## NaCaScCl6 in P-31c
r²SCAN+rVV10 results
m_e*: 11.00 m₀

## scandium oxybromide (ScOBr) in Pmmn, #59
r²SCAN+rVV10 results
m_e*: 1.80 m₀